Calculated properties

Crystal & Method & Cr-Br distance (centre to ligand) [Å] & Intrinsic atomic orbital charge on the central Cr [e] & Bader charge on the central Cr [e] \\
\hline
gaseous CrBr & PBE0-D3(BJ) & 2.339 & 0.58 & 0.66 \\